Computed values

We ran LAK on r2SCAN geometries on a Zn atom (bonded to 4 O; 2.37 Å from the defect) at interstitial H (charge -1; as a hydroxyl; nearest metals Zn at 2.4 Å, Zn at 2.4 Å, Ga at 2.5 Å, In at 2.9 Å and Ga at 2.9 Å) in underdense amorphous InGaZnO4 of density 5.53 g/cm³ (remark: such values missed their lab check; a learned potential made the glass; metals trap two of the electrons, and in HSE06 such forms are almost never as stable as charge +1; includes a lasting rearrangement of the glass) and found that its ⁶⁷Zn NMR quadrupolar coupling parameter C_Q is -15.1 MHz.
We ran LAK on r2SCAN geometries on a Zn atom (bonded to 4 O; 3.61 Å from the defect) at an O vacancy (charge 0; the missing O was bonded to 1 In and 3 Zn; nearest metals Zn at 1.4 Å, Zn at 1.8 Å, In at 2.0 Å, Zn at 2.5 Å and Zn at 3.1 Å) in amorphous InZnO_x (In/Zn = 1/3) (remark: such values missed their lab check; a learned potential made the glass; the structure isn't a minimum in HSE06; the sign means little, as η is near 1) and found that its ⁶⁷Zn NMR quadrupolar coupling parameter C_Q is 19.6 MHz.
We ran HSE06 on r2SCAN geometries on a Zn atom (bonded to 4 O; 3.29 Å from the defect) at interstitial H (charge +1; as a hydroxyl; nearest metals Ga at 2.4 Å, Zn at 2.6 Å, Zn at 2.8 Å, Ga at 2.8 Å and In at 3.0 Å) in amorphous oxide with a metal composition of In:Ga:Zn = 1:1:2 (remark: such values missed their lab check; a learned potential made the glass) and found that its ⁶⁷Zn NMR quadrupolar coupling parameter C_Q is 26.4 MHz.
We ran DFT-r2SCAN on a Zn atom (bonded to 4 O; 3.13 Å from the defect) at an O vacancy (charge +2; the missing O was bonded to 3 In and 1 Zn; nearest metals In at 2.4 Å, In at 2.5 Å, Zn at 2.7 Å, In at 2.9 Å and Zn at 3.1 Å) in amorphous In-Ga-Zn oxide (In:Ga:Zn = 5:1:6) (remark: such values missed their lab check; a learned potential made the glass) and found that its ⁶⁷Zn NMR quadrupolar coupling parameter C_Q is 16.0 MHz and its EFG asymmetry parameter η is 0.29.